{"compound": "ZnInGaO₄ (indium gallium zinc oxide)", "space_group": "R3m", "system": "Ag substituting for Ga, ordered host, 1×10²⁰ defects per cm³ in charge state 0", "method": "r2SCAN + T-matrix and Boltzmann transport", "remark": "this method missed its lab check; the real, disordered material conducts heat much less well", "mean phonon-defect scattering rate from the mass change alone (0.5 THz) [ns⁻¹]": 0.0018, "mean phonon-defect scattering rate from the mass change alone (1 THz) [ns⁻¹]": 0.030, "mean phonon-defect scattering rate from the mass change alone (1.5 THz) [ns⁻¹]": 0.19, "mean phonon-defect scattering rate from the mass change alone (2 THz) [ns⁻¹]": 0.53, "mean phonon-defect scattering rate from the mass change alone (3 THz) [ns⁻¹]": 1.1, "mean phonon-defect scattering rate from the mass change alone (4 THz) [ns⁻¹]": 12}